{"compound": "monoclinic HfO2", "space_group": "P21/c", "system": "P on Hf's site, charge +1, atom: Hf with 6 O at 1.97 to 2.24 Å, 4.0 Å from the defect", "method": "r2SCAN ΔSCF", "remark": "such values missed their lab check, which had only other elements; the frozen core may make Hf's shifts 10 to 20% too large", "ΔBE(Hf 4f) vs. defect-free bulk [eV]": 0.19, "initial-state term of ΔEB(Hf 4f) (defective minus perfect crystal) [eV]": 0.18, "screening contribution to the Hf 4f binding-energy shift with respect to the pristine crystal [eV]": 0.01}